Calculated properties

## chalcopyrite CuGaTe2 (I-42d), +1.5% uniaxial strain along [110]
r2SCAN+SOC results
energy relative to the unstrained cell: 1.399 meV/atom
uniaxial stress, positive in tension: 1.084 GPa